Computed values

Formula; Space group; Case; expt.; Functional; Remark; Result
cubic cesium lead bromide; Pm3̄m; +5.4% shear strain between [110] and [001]; -; PBE+D3; without LO-TO splitting; highest optical phonon frequency at Γ 100 cm⁻¹
orthorhombic Sn₂CuAuNi₄; Amm2; -0.5% uniaxial strain along [100]; -; SevenNet-l3i5 (machine-learned potential); -; "strain energy E_s 0.104 meV atom⁻¹; uniaxial stress (+ tensile, − compressive) -0.485 GPa"
Zn4HfSnO8; P2/m; -; -; MACE-MPA-0 (machine-learned potential); -; bulk modulus 152 GPa
cubic copper peroxide (CuO₂); Fd3̄m; at 2 GPa; -; DFT (PBE); -; net magnetic moment μ 0.33 Bohr magnetons per atom
orthorhombic tin selenide (SnSe); Cmcm; -0.5% uniaxial strain along [100]; unstrained SnSe (orthorhombic distorted rock salt): band gap = 0.9 eV (300 K, indirect); vdW-DF-C09; -; calculated E_g 0.30 eV
rock-salt zirconium nitride; -; -; C44 = 138 GPa (rock salt), Poisson's ratio = 0.25, Debye temperature = 515 K (B1, calorimetric, computed per mole of metal atoms only, low-temperature specific heat); DFT (PBE); -; "single-crystal elastic constant C44 115.8 GPa; Poisson's ratio (Voigt–Reuss–Hill average) 0.255; longitudinal wave speed c_L in a polycrystal 7.906 km/s; polycrystalline transverse sound velocity 4.535 km/s; Debye temperature Θ_D from the average sound velocity 650.4 K"
1T-platinum diselenide; P3̄m1; +2.4% biaxial strain in the (0001) plane; -; optB88-vdW; "doubtful: it relaxed to a cell whose proportions differ from the given one's by over 8%; without LO-TO splitting"; highest optical phonon frequency at Γ 208 cm⁻¹
trigonal AlGaYN₃; P3m1; -; -; DFT (PBE); -; electron effective mass m* 0.22 m0